DFT results

Crystal & System & Method & Result \\
\hline
third transition state in the aqueous cleavage of the Si-O bond of SiF3-OSi(NH2)3 (a cluster model of silicon oxynitride) by F⁻ & 3 further explicit waters, etchant at 1 mol/L, associative path; at this point: H transfer & B3LYP-D4/C-PCM & length of the Si–O bond to the leaving group 1.756 Å; abs(ν_imag) 913 cm-1 \\
second transition state in the aqueous cleavage of the Si-O bond of Si(OH)2F-OSi(OH)3 (a cluster model of SiO2) by water (helped by ethylenediamine) & 3 further explicit waters, etchant at 1 mol/L, associative path; at this point: Si-O breaks and H transfer & B3LYP-D4/C-PCM & length of the Si–O bond to the leaving group 2.253 Å; abs(ν_imag) 176 cm-1 \\
first intermediate in the aqueous cleavage of the Si-O bond of SiH3-OH by HF2⁻ & 3 further explicit waters, etchant at 1 mol/L, associative path; at this point: adduct & B3LYP-D4/C-PCM & length of the Si–O bond to the leaving group 1.899 Å; internuclear separation R(Si–F) of the new bond 1.759 Å; angle between the newly formed bond and the leaving-group bond 178 ° \\
third transition state in the aqueous cleavage of the Si-O bond of Si(OH)3-OSiH3 (a cluster model of SiO2) by HF with acetic acid & 3 further explicit waters, etchant at 1 mol/L, its parts already together, associative path; at this point: 2 H transfers & B3LYP-D4/C-PCM & length of the Si–O bond to the leaving group 1.825 Å; abs(ν_imag) 583 cm-1 \\
the first intermediate in the aqueous cleavage of the Si-O bond of SiF3-OB(OH)3⁻ (a cluster model of borosilicate glass) by HF with H3O⁺ & 3 further explicit waters, etchant at 1 mol/L, its parts already together, associative path; at this point: adduct & B3LYP-D4/C-PCM & length of the Si–O bond to the leaving group 1.628 Å \\
second transition state in the aqueous cleavage of the Si-O bond of SiF3-OSi(CH3)3 (a cluster model of a silylated oxide or low-k film) by water (helped by H3PO4) & 3 further explicit waters, etchant at 1 mol/L, associative path; at this point: H transfer & B3LYP-D4/C-PCM & length of the Si–O bond to the leaving group 1.632 Å; abs(ν_imag) 98 cm-1 \\
second transition state in the aqueous cleavage of the Si-O bond of SiF2-O in the ring SiF2O(SiH2O)3 (a cluster model of SiO2) by HF & 3 further explicit waters, etchant at 1 mol/L, associative path; at this point: Si-O forms & B3LYP-D4/C-PCM & length of the Si–O bond to the leaving group 1.672 Å; abs(ν_imag) 86 cm-1; forming Si–O bond distance 3.010 Å; bond angle between the attacking and departing groups 178 ° \\
second transition state (TS2) in the mechanism by which H₃PO₄ cleaves the Si–O bond of Si(OSiH₃)(OH)₂-OH (a cluster representing SiO₂) in water & 3 further explicit waters, etchant at 1 mol/L, associative path; at this point: Si-O breaks & B3LYP-D4/C-PCM & length of the Si–O bond to the leaving group 2.269 Å; abs(ν_imag) 88 cm-1 \\